[ωB97X-D3(BJ)] homogeneous gas-phase silylation step ReF₆ + Si₂Cl₆ → Re(SiCl₃)F₅ + SiCl₃F: Re-Si distance (new bond, first product) = 2.50 Å, MBO(Re–Si) for the new bond in the first product = 0.88, Hirshfeld charge q(Re) in the first product = 0.72 e, new Si–F bond length in the second product = 1.58 Å, Si–F Mayer bond order in the second product (new bond) = 1.18, Hirshfeld charge of the silicon atom in the second product = 0.42 e